Relaxed structures from a DFT study of the aqueous equilibrium [Mg(C4H5O6)(H2O)5]⁺ ⇌ [Mg(C4H4O6)(H2O)5] + H⁺; ligand, in any protonation state: L-tartrate

They can include metastable forms and fragments. Learned potentials proposed many of the starting structures.

A dissolved species (4 C, 15 H, 1 Mg and 11 O atoms, charge +1, singlet), relaxed in B3LYP-D4 in a continuum of water:
31
pbc="F F F"
Mg 1.814 0.083 0.713
O -4.019 1.247 -2.1
C -3.742 0.953 -0.837
O -4.558 1 0.064
C -2.291 0.539 -0.598
O -1.455 0.722 -1.723
C -2.246 -0.905 -0.058
O -2.852 -1.796 -0.972
C -0.782 -1.296 0.196
O -0.118 -0.548 0.969
O -0.345 -2.299 -0.416
H -1.912 1.206 0.19
H -2.78 -0.924 0.907
O 2.325 -0.678 2.6
O 1.23 0.998 -1.074
O 2.277 -1.708 -0.29
O 1.417 1.9 1.673
O 3.805 0.655 0.438
H -4.96 1.501 -2.182
H -1.681 0.08 -2.417
H -2.156 -2.433 -1.225
H 1.823 -1.434 2.941
H 3.254 -0.865 2.807
H 1.783 0.91 -1.864
H 0.296 0.9 -1.378
H 2.863 -2.338 0.154
H 1.4 -2.163 -0.387
H 1.817 2.099 2.534
H 1.437 2.731 1.173
H 4.32 0.265 -0.286
H 4.035 1.597 0.446

A dissolved species (4 C, 13 H, 1 Mg and 10 O atoms, charge +1, singlet), relaxed in B3LYP-D4 in a continuum of water:
28
pbc="F F F"
Mg 1.35 -0.32 -0.084
O -3.082 1.274 1.527
C -2.014 0.496 1.55
O -1.29 0.45 2.529
C -1.794 -0.355 0.292
O -0.579 -1.07 0.344
C -1.845 0.473 -1.01
O -3.151 1.012 -1.131
C -0.795 1.605 -1.092
O 0.401 1.317 -0.79
O -1.205 2.717 -1.473
H -2.64 -1.061 0.25
H -1.633 -0.227 -1.837
O 2.159 -2.07 0.678
O 1.424 0.384 1.888
O 1.278 -1.272 -1.952
O 3.198 0.486 -0.559
H -3.477 1.28 0.615
H -0.654 -1.842 0.927
H -3.021 1.922 -1.474
H 2.458 -2.834 0.163
H 2.497 -2.188 1.578
H 0.518 0.414 2.266
H 1.808 1.259 2.052
H 0.722 -2.061 -2.053
H 2.104 -1.474 -2.419
H 3.988 0.248 -0.048
H 3.275 1.437 -0.738

A dissolved species (4 C, 11 H, 1 Mg and 9 O atoms, charge +1, singlet), relaxed in B3LYP-D4 in a continuum of water:
25
pbc="F F F"
Mg 0.513 1.22 0.039
O 1.079 -0.035 -1.492
C 0.307 -1.023 -1.701
O 0.591 -2.075 -2.301
C -1.089 -0.938 -1.057
O -1.307 0.414 -0.672
C -1.156 -1.876 0.172
O -1.174 -3.236 -0.178
C -0.042 -1.582 1.187
O 0.455 -0.472 1.344
O 0.353 -2.593 1.923
H -1.853 -1.27 -1.774
H -2.098 -1.658 0.705
O 0.571 2.9 -1.159
O -0.481 2.325 1.476
O 2.413 1.586 0.754
H -2.175 0.525 -0.25
H -0.504 -3.391 -0.871
H -0.097 -3.414 1.629
H 0.599 2.785 -2.122
H -0.026 3.649 -1.001
H -0.185 3.226 1.685
H -0.667 1.906 2.331
H 3.009 2.173 0.262
H 2.964 0.852 1.069

A dissolved species (4 C, 13 H, 1 Mg and 10 O atoms, charge +1, singlet), relaxed in B3LYP-D4 in a continuum of water:
28
pbc="F F F"
Mg -0.923 -0.73 0.752
O 3.275 0.839 -1.427
C 2.471 0.615 -0.402
O 2.807 -0.114 0.515
C 1.133 1.366 -0.442
O 0.292 1.005 0.632
C 0.376 1.17 -1.773
O 1.162 1.742 -2.805
C 0.045 -0.301 -2.11
O -0.468 -1.008 -1.192
O 0.29 -0.675 -3.271
H 1.382 2.438 -0.376
H -0.584 1.705 -1.672
O -2.154 -2.401 0.762
O 0.761 -1.814 1.358
O -1.318 -0.36 2.763
O -2.589 0.461 0.29
H -2.034 -3.072 0.07
H -0.621 -0.413 3.436
H -3.465 0.214 0.628
H 0.817 -2.165 2.26
H 1.084 1.122 -3.56
H 1.572 -1.277 1.22
H -2.307 -2.895 1.583
H -2.524 1.422 0.409
H -1.883 0.385 3.021
H 0.612 1.394 1.461
H 2.792 1.349 -2.129

A dissolved species with 12 outer waters (4 C, 39 H, 1 Mg and 23 O atoms, charge +1, singlet), relaxed in B3LYP-D4 in a continuum of water:
67
pbc="F F F"
Mg 1.004 -0.062 0.64
O -4.872 1.356 -1.815
C -4.648 1.12 -0.55
O -5.455 1.277 0.359
C -3.23 0.639 -0.256
O -2.445 0.465 -1.426
C -3.261 -0.669 0.55
O -4.067 -1.643 -0.078
C -1.828 -1.184 0.737
O -0.978 -0.359 1.177
O -1.592 -2.375 0.418
H -2.781 1.416 0.386
H -3.659 -0.432 1.552
O 1.519 -0.939 2.472
O 0.276 0.863 -1.15
O 0.991 -1.92 -0.387
O 1.13 1.803 1.581
O 3.001 0.124 -0.004
H -5.818 1.72 -2.032
H -2.87 0.918 -2.173
H -3.496 -2.424 -0.21
H 1.079 -1.819 2.56
H 2.479 -1.127 2.551
H 0.615 0.377 -1.936
H -0.707 0.804 -1.233
H 1.664 -2.561 -0.024
H 0.111 -2.316 -0.198
H 1.973 1.904 2.094
H 1.14 2.54 0.931
H 3.315 -0.338 -0.82
H 3.379 1.036 -0.052
O 4.317 -3.842 -1.592
H 3.951 -4.406 -2.29
H 4.186 -2.918 -1.911
O 3.89 2.705 -0.03
H 3.057 3.109 -0.368
H 4.599 2.991 -0.625
O 1.317 3.361 -0.699
H 0.874 2.565 -1.076
H 0.828 4.134 -1.019
O -7.19 2.224 -2.45
H -7.137 3.112 -2.836
H -7.657 2.336 -1.581
O 0.348 -3.452 2.379
H -0.363 -3.213 1.751
H 1.073 -3.774 1.812
O 2.809 -3.583 0.693
H 3.368 -2.954 1.199
H 3.348 -3.803 -0.106
O -8.06 2.202 0.109
H -8.146 3.056 0.559
H -7.143 1.899 0.301
O 1.255 -1.024 -2.93
H 0.748 -1.446 -3.64
H 1.083 -1.55 -2.109
O 4.162 -1.442 1.947
H 3.983 -0.794 1.226
H 5.056 -1.262 2.273
O -1.396 1.829 2.88
H -0.481 2.07 2.635
H -1.517 1.027 2.331
O 3.864 -1.192 -2.254
H 3.003 -1.128 -2.736
H 4.512 -0.719 -2.797
O 3.609 2.107 2.682
H 3.968 1.217 2.824
H 3.917 2.361 1.785

A dissolved species with 12 outer waters (4 C, 37 H, 1 Mg and 22 O atoms, charge +1, singlet), relaxed in B3LYP-D4 in a continuum of water:
64
pbc="F F F"
Mg -0.455 0.538 -0.375
O 4.377 1.496 -1.277
C 3.319 1.288 -0.519
O 3.291 0.374 0.29
C 2.166 2.285 -0.69
O 1.051 1.952 0.089
C 1.745 2.45 -2.169
O 2.853 2.976 -2.883
C 1.245 1.151 -2.831
O 0.387 0.466 -2.212
O 1.714 0.876 -3.959
H 2.574 3.262 -0.374
H 0.902 3.162 -2.178
O -1.781 -0.943 -0.968
O 0.839 -0.916 0.449
O -1.191 0.782 1.588
O -1.794 2.067 -0.983
H -1.455 -1.637 -1.592
H -0.476 1.09 2.19
H -2.572 1.672 -1.447
H 0.949 -1.776 -0.045
H 2.858 2.51 -3.743
H 1.736 -0.524 0.505
H -2.231 -1.373 -0.201
H -2.205 2.525 -0.223
H -1.918 1.45 1.662
H 1.237 2.019 1.068
H 4.167 2.187 -1.96
O 1.122 1.835 2.719
H 1.698 1.155 3.17
H 1.124 2.621 3.285
O -3.925 0.57 -1.925
H -4.424 0.559 -1.08
H -3.241 -0.117 -1.772
O -2.913 -1.448 1.447
H -2.27 -0.767 1.737
H -2.617 -2.283 1.881
O -4.886 0.366 0.731
H -4.347 -0.394 1.05
H -5.787 0.208 1.051
O 1.139 -3.198 -0.908
H 0.893 -3.983 -0.395
H 0.452 -3.121 -1.615
O 0.302 -1.731 3.023
H 0.453 -1.431 2.092
H -0.321 -1.08 3.381
O -3.281 2.489 1.387
H -3.988 1.815 1.233
H -3.599 3.069 2.095
O 0.577 -1.479 -4.857
H 0.976 -0.622 -4.559
H 0.005 -1.245 -5.603
O -0.749 -2.669 -2.804
H -0.303 -2.227 -3.576
H -1.286 -3.385 -3.176
O -1.722 -3.62 2.675
H -0.912 -3.073 2.813
H -1.455 -4.314 2.054
O 2.501 -0.146 3.897
H 3.321 -0.376 3.4
H 1.848 -0.841 3.665
O 4.803 -0.629 2.417
H 5.038 -1.563 2.303
H 4.442 -0.351 1.551
